First-principles data

HSE06 on r²SCAN geometries predicts that F-43m SiGe with [Mg_Ge] = 1.5×10²¹ cm⁻³ (6.25% of Ge sites) (chemically ordered alloy, periodic neutral impurities, r2SCAN lattice of the undoped host, spin-orbit coupling neglected) (remark: not checked against measurements; its carriers are neither clearly free nor bound; the valence band edge is ill-defined) has a calculated centre of gravity of the minority-spin impurity band in the band gap above the top of the valence band of 0.24 eV, a calculated minority-spin in-gap impurity band minimum (energy above the VBM) of -0.02 eV, a calculated in-gap impurity band (IB) upper edge for minority spin (VBM = 0) of 0.74 eV, a filling fraction of the minority-spin dopant-induced band in the bandgap of 13 %, a Mg-projected weight of the in-gap impurity band (minority spin) of 6 % and an in-gap IB weight on the NN atoms of Mg (minority spin, ↓) of 37 %.
TASK on r²SCAN+rVV10 geometries predicts that 2H-MoTe2 (P63/mmc) with P on 1% of the Te sites (2.6×10²⁰ cm⁻³) (bulk layered crystal, periodic array of neutral dopants, at the undoped r2SCAN+rVV10 lattice, no spin-orbit coupling) (remark: not checked against measurements; the valence band edge is ill-defined) has a calculated centre of gravity of the minority-spin impurity band in the band gap above the top of the valence band of 0.28 eV, a calculated minority-spin in-gap impurity band minimum (energy above the VBM) of 0.27 eV, a calculated in-gap impurity band (IB) upper edge for minority spin (VBM = 0) of 0.29 eV, a filling fraction of the minority-spin dopant-induced band in the bandgap of 1 %, a P-projected weight of the in-gap impurity band (minority spin) of 16 % and an in-gap IB weight on the NN atoms of P (minority spin, ↓) of 21 %.